| compound | symmetry | case | functional | remark | D(E) averaged from about 0.4 eV below to about 0.4 eV above EF [states/eV per atom] | total spin moment per cell [μ_B] |
|---|---|---|---|---|---|---|
| VRu₂Si | P4/mmm, tetragonal | point defect Cr_V, substituted fraction x = 1/8 | HISS | doubtful | 0.156 | 9.019 |